First-principles data

crystal; symmetry; functional; modulus of rigidity [GPa]; tensile modulus [GPa]
ZnSc2O4; Fd-3m; DFT-r2SCAN; 80; 207
Ir3 S8; R-3; r²SCAN+rVV10; 91; 222
Cd3 Mg1 S4; P-43m; DFT-r2SCAN; 18; 49
Ag1 Co2 Te4; Fd-3m; DFT-r2SCAN; 23; 63
Ir1 La1 Zr1; P4/nmm; DFT-r2SCAN; 19; 55
Ge1 Ni3; P6_3/mmc; DFT-r2SCAN; 73; 197
Cu1 P1 Pt1 Se2; Cmc2_1; DFT-r2SCAN; 44; 118
Au1 Cs1 Te1; Pmma; r²SCAN+rVV10; 7; 19
N2 Ti3; R-3c; DFT-r2SCAN; 143; 359
O3 Sc1 V1; Ibca; DFT-r2SCAN; 86; 226
Al3 C4 Hf2; P6_3/mmc; DFT (LDA); 169; 401
NaCuTe; P63/mmc; r²SCAN+rVV10; 22; 55
PdTiTe2; P-3m1; r²SCAN+rVV10; 34; 91
Ir1 La3 Si2; Pnma; DFT-r2SCAN; 28; 72
O4 Te1 Zn1; P2_1/c; DFT-r2SCAN; 81; 204
Ba7 Mo1 O16 Sr8; C2/m; DFT-r2SCAN; 43; 110
Ga1 In1 Mg1 S4; I-4; DFT-r2SCAN; 21; 53
Mo1 O6 Y2; C2/c; DFT-r2SCAN; 57; 149
Ca1 Pd6 Ti1; P4/mmm; DFT-r2SCAN; 51; 136
Ag2 Hg1 S1 Sn1 Te3; Cm; DFT-r2SCAN; 13; 36
Cs1 Na5 Te3; Cmcm; r²SCAN+rVV10; 11; 27
Cu1 P3 Si2; Cc; DFT-r2SCAN; 66; 164
Fe2 Ge3 O8; P4_32_12; r²SCAN+U; 45; 123
Co5 Nb1; F-43m; DFT-r2SCAN; 66; 179
Ag2 Al1 B1 S4; I-4; r²SCAN+rVV10; 20; 56
Ca2 Co1 O6 Ta1; P2_1/m; r²SCAN+U; 90; 230
MgGaAlO4; Imma; DFT-r2SCAN; 115; 291
double perovskite Sr2YOsO6; -; DFT-r2SCAN; 73; 189
Gd1 Te6 Th1; Amm2; r²SCAN+rVV10; 24; 61
ScCrC2; P63/mmc; r²SCAN+rVV10; 143; 345
Sc3SiSe2; Immm; DFT-r2SCAN; 57; 140
Al1 Mg1 Si1; Pnma; DFT-PBEsol; 33; 85